crystal & symmetry & case & theory & remark & result \\
\hline
hexagonal Zn₃Pd₂PtMg₃ & P6̄2m, No. 189 & neutral interstitial O, 27-site supercell, all Δμ = 0 relative to the elemental phases & MACE-MPA-0 (machine-learned potential) & - & formation energy -2.17 eV \\
orthorhombic MoWTi₂S₈ & Imm2, No. 44 & - & optB88-vdW & doubtful: the average over energy may be far from the value at the Fermi level itself, and can even change the other way & density of states within about 0.4 eV of the Fermi level 0.284 states/eV per atom \\
tetragonal Rh₂Ru₄NbTa & P4/mmm, No. 123 & - & DFT-r2SCAN & - & lattice constant a 5.456 Å; lattice constant c 3.890 Å \\
rhombohedral TiHfN₂ & R3m, No. 160 & - & DFT-HSE06 & - & density of states within about 0.4 eV of the Fermi level 0.285 states/eV per atom \\
orthorhombic Mo₆Nb₅Ti & Immm, No. 71 & - & PET-MAD-S 1.6 (machine-learned potential) & - & formation energy -0.10 eV/atom \\
tetragonal Mn₃B₂ & P4/mbm, No. 127 & - & DFT-PBEsol & - & formation energy -0.44 eV/atom \\
Cd3ZnSSe3 & Pm & In substituting for Cd (site 1 of 3), 1 in 12 & DFT-PBEsol & - & substitution energy 0.84 eV \\
hexagonal Al₃Ta₄ & P6/mmm, No. 191 & W substitutional on Ta (8-fold site), 1 in every 16 substituted & r2SCAN+D3(BJ)+SOC & doubtful: it includes the strain energy of another functional's geometry & substitution energy 0.50 eV \\
monoclinic Y₄CTe₂ & C2/m, No. 12 & (001) surface plane, 14.6 Å slab & DFT-PBEsol & - & surface energy 0.60 J/m2 \\
Mo7CrN8 & P3m1 & - & DFT-HSE06 & - & formation energy -0.35 eV/atom \\
orthorhombic ZnSi₂O₅ & Cmcm, No. 63 & - & MACE-MPA-0+D3(BJ) (machine-learned potential) & - & shear modulus (Hill average) 77.89 GPa; Young's modulus (Hill average) 205.0 GPa; Poisson's ratio (Hill average) 0.316; longitudinal speed of sound in a polycrystal 8.207 km/s; transverse speed of sound in a polycrystal 4.258 km/s; elastic Debye temperature 664.5 K \\
cubic AuIrV₆ & Pm3̄, No. 200 & - & DFT-PBEsol & - & computed band gap 0.00 eV \\
monoclinic Ge₆SiC & Cm, No. 8 & (010) surface plane, 7.5 Å slab & DFT-HSE06 & - & electron affinity 4.44 eV \\
tetragonal ZrS (zirconium monosulfide) & P4/nmm, No. 129 & (100) surface plane, 5.4 Å slab & DFT-HSE06 & doubtful: the cell's symmetry or starting geometry may have kept it from a lower structure & work function 3.47 eV \\
monoclinic Ga₄InN₄Sb & Cm, No. 8 & - & DFT-HSE06 & - & computed band gap 0.00 eV \\
hexagonal Sn₃Rh₂IrSc₃ & P6̄2m, No. 189 & (101̄0) surface plane, 6.4 Å slab & DFT-r2SCAN & - & mean distance to the nearest neighbour 2.700 Å; distance between the film's outermost nuclei 4.731 Å; shortest distance between two atoms 2.626 Å \\